1. hcp gold in P63/mmc, neutral C in an interstitial position (C_i), supercell of 36 atoms: GGA-PBE largest shift of a host atom 0.104 Å
2. SnSi3C2Ge2 in R3m, neutral O interstitial, 32-atom cell: GGA-PBEsol largest shift of a host atom 0.435 Å